Computed values

Calculations on tetragonal O6 Pb1 Sc2 Ti1 (space group No. 123) with SevenNet-0 (machine-learned potential) yield a lowest Γ-point phonon frequency excluding acoustic modes (imaginary reported as negative) of -412.2 cm^-1.
Calculations on La2BiAlO6 (space group P4/mmm) with PBEsol yield a lowest Γ-point phonon frequency excluding acoustic modes (imaginary reported as negative) of -264.7 cm^-1.